{"formula": "Si0.5Ge0.5(100)(2×1) surface with one chlorine atom bonded to each end of every dimer", "case": "surface Si atom (bonded to Cl, 2 Si and Ge; 2.1 Å below the surface's top heavy atom)", "xc": "PBEsol ΔSCF on r2SCAN+rVV10 geometries", "remark": "one random arrangement of the alloy", "Si 2p3/2 core ionization energy (vacuum-level reference, calibrated using one measured peak) [eV]": 106.04, "Si 2p3/2 core-level shift with respect to the substrate line [eV]": 0.68}
{"formula": "4H-silicon carbide", "case": "hydrogen interstitial adjacent to substitutional boron on the silicon site (H_i–B_Si), 4H polytype, charge 0, on the Si site with 4 C at 1.89 to 1.90 Å", "xc": "r2SCAN", "remark": "such values missed their lab check", "initial-state C 1s BE shift vs. pristine bulk (one atom at 1.9 Å from the defect center, lower-valued of 2 distinct environments there) [eV]": -0.02, "mean C 1s BE shift vs. defect-free bulk in the initial-state approximation (3 atoms 1.9 Å from the defect centre, higher-valued of 2 groups at this distance) [eV]": 0.17, "ΔEB(Si 2p) relative to the perfect crystal (initial state, mean of 3 atoms 2.9 Å from the defect centre) [eV]": -0.12, "ΔEB(Si 2p) relative to the perfect crystal (initial state, mean of 4 atoms 3.0 Å from the defect centre) [eV]": 0.04, "ΔEB(Si 2p) relative to the perfect crystal (initial state, mean of 3 atoms 3.3 Å from the defect centre) [eV]": 0.01, "ΔEB(C 1s) relative to the perfect crystal (initial state, mean of 2 atoms 4.8 Å from the defect centre) [eV]": 0.07}
{"formula": "reaction Ru(dmbd)* + O* → Ru(CH3C(CH)C(CH2)CH3)* + OH* on Ru(0001)", "case": "dmbd: 2,3-dimethylbutadiene", "xc": "harmonic transition-state theory on rev-vdW-DF2", "remark": "this method missed its lab check on barriers", "200 °C forward rate constant per site at unit coverages, log10(k/s⁻¹)": -3.6, "300 °C forward rate constant per site at unit coverages, log10(k/s⁻¹)": -0.7, "400 °C forward rate constant per site at unit coverages, log10(k/s⁻¹)": 1.3, "log10 kb (s⁻¹ per site, unit coverages) at 300 °C": 3.7}
{"formula": "Si4O5N2 with an amorphous structure", "case": "reaction Si-N + NH3 → Si-NH2 + H-N of one molecule with one Si-N bond, at one 1.81 Å bond picked for a low transition state, with the attacked Si bonded to 2 O and 2 N, and the leaving N to 3 Si at angles of 86° and 150° to the bond, with the molecule beside it, before it reacts", "xc": "r2SCAN+rVV10", "remark": "a learned potential made the glass; other bonds change too", "attacked-Si Bader charge [e]": 3.17, "Bader effective charge of the departing N atom [e]": -2.30, "net atomic charge of the molecule's N from Bader analysis [e]": -1.32, "Bader charge on the transferred H atom [e]": 0.46}